At the DFT-PBEsol level, hexagonal MoWTa$_{2}$P$_{4}$ (P-6m2, hexagonal) shows a formation energy per atom of -0.81 eV atom⁻¹.
At the DFT-PBEsol level, a Mn atom occupying an In lattice site in InAs (25% Mn substitution) shows a M$_{tot}$ per cell of 4 Bohr magnetons and a largest local spin magnetic moment μ$_{spin}$ of 3.542 Bohr magnetons.
At the vdW-DF-C09 level, a F atom occupying an O lattice site in pyrite IrO$_{2}$ (1 in every 16 substituted) (remark: doubtful: it includes the strain energy of another functional's geometry) shows a substitutional energy of 0.43 eV.
According to hybrid DFT (HSE06), trigonal Al$_{3}$Y$_{9}$S$_{2}$O (P-3m1, trigonal) has a theoretical E$_{g}$ of 0.00 eV.